Computed values

When Mg on Ga's site in beta-Ga2O3 [C2/m] (charge 0, spin 1/2, on the Ga site with 6 O at a mean 2.00 Å, about C1 symmetry, nucleus: Ga with 4 O at 1.81 to 1.86 Å, 3.29 Å from the atom with the most spin) is calculated with r2SCAN on HSE06 geometries (remark: the isotropic part lacks core polarization; in a test radical the isotropic part was over 25% off the all-electron value), the isotropic hf interaction constant a of ⁶⁹Ga is -14.2 MHz and the Ga-69 dipolar hyperfine constant A_dip (A∥ = A_iso + 2A_dip) is 0.61 MHz. When tetragonal Ta4N5 [I4/m] is calculated with optB88-vdW//rev-vdW-DF2 (remark: not checked against measurements), the heat of formation is -1.27 eV per atom. When Si–C bond cleavage by aqueous HF2⁻ in the low-k organosilicate cluster model Si(OH)F2-CH3 (3 further explicit waters, etchant at 1 mol/L, associative path) is calculated with DLPNO-CCSD(T)/CBS//B3LYP-D4 plus ωB97M-V/SMD solvation (remark: this method missed its lab check), the Gibbs free energy of the reactant complex relative to the separated reactants at 25 °C is 25.1 kJ/mol, the activation free energy from the separated reactants to the first transition state (Si–F bond formation) at 25 °C is 33.3 kJ/mol, the relative free energy ΔG of the adduct IM1 at 25 °C (separated reactants taken as zero) is 16.8 kJ/mol, the G_rel of the second TS (H transfer and Si–F bond formation, 25 °C, zero at the isolated reactants) is 80.1 kJ/mol, the G(INT2, adduct) − G(separated reactants) at 25 °C is 78.2 kJ/mol and the ΔG(TS3, 3 H transfers) vs. separated reactants at 25 °C is 88.5 kJ/mol. We ran r²SCAN on an In atom (bonded to 5 O at 2.06 to 2.22 Å) in a-In–Ga–Zn–O with cation ratio In:Ga:Zn = 1:3:2 (defect-free, quenched sample 7) (remark: such values missed their lab check, which had only other elements; a learned potential made the glass) and found that its ¹¹⁵In quadrupolar coupling constant C_Q is -95 MHz and its asymmetry parameter of the nuclear quadrupole interaction is 0.60. We ran HSE06 on interstitial Au in 4H-SiC [P63mc] (net spin 1 μB at charge 0 and 0 μB at charge -1, in a metastable form at charge 0) (remark: one charge is never the lowest (negative U)) and found that its (0/−1) thermodynamic transition level above the valence band edge is 2.16 eV and its (0/−1) thermodynamic transition level below the conduction band edge is 0.98 eV. When an O atom (bonded to 2 In and 2 Ga at 1.86 to 2.29 Å) in amorphous In-Ga-Zn oxide (In:Ga:Zn = 4:1:1) (defect-free, quenched sample 1) is calculated with r²SCAN (remark: such values missed their lab check; a learned potential made the glass), the ¹⁷O quadrupolar coupling constant C_Q is -2.44 MHz and the asymmetry parameter of the nuclear quadrupole interaction is 0.25. We ran r2SCAN+rVV10 on substitutional H on the Se site in freestanding 1T-HfSe2 monolayer and found that its favored charge state with the Fermi energy at the gap centre is 1 e. When a single Ru adatom on Cu(110) under 3% of biaxial compression is calculated with transition-state theory on r2SCAN+rVV10 (remark: not checked against measurements; the adatom is metastable, as it's lower once it enters or rearranges the surface), the hopping rate per path in the easiest direction at 25 °C is 140000 s⁻¹, the hopping rate per path in the easiest direction at 100 °C is 4e+06 s⁻¹, the hopping rate per path in the easiest direction at 250 °C is 1.9e+08 s⁻¹ and the hopping rate per path in the easiest direction at 400 °C is 1.6e+09 s⁻¹.